Calculated properties

ZrHfGe2As2 (P4mm, no. 99), neutral hafnium-on-zirconium antisite defect (Hf_Zr), 24-atom cell, from the pure elements by SevenNet-l3i5 (machine-learned potential) => formation energy 0.21 eV
Ge2Si3 (I-4m2, no. 119), neutral silicon-site vacancy (V_Si) (site 3 of 3), 30-atom cell, Ge-rich by vdW-DF2 (remark: doubtful: it includes the strain energy of another functional's geometry) => formation energy 2.29 eV
Ti2Hf4CN5 (P3m1, no. 156), neutral nitrogen-site vacancy (V_N) (site 1 of 5), 48-atom cell, from the pure elements by DFT (PBEsol) => formation energy 2.88 eV
In2AlN2As (Imm2), neutral F interstitial, 30-atom cell, from the pure elements by SevenNet-l3i5 (machine-learned potential) => formation energy -2.89 eV